DFT results

Within DFT (r2SCAN), NbNiRuZn [I-4m2] is found to have a wavelength of the reflectance dip of 400 nm and a reflectance at the dip of 53 %. Within hybrid DFT (HSE06), K3PO3S [R3c] is found to have a calculated band gap of 5.09 eV. TiRuC [P-62m] was studied in DFT (r2SCAN), where its density of electronic states at ε_F equals 0.60 per eV per atom. Within DFT (r2SCAN), Ho3Pd2Ga9 [Immm] is found to have a V/N of 17.7 Å³/atom.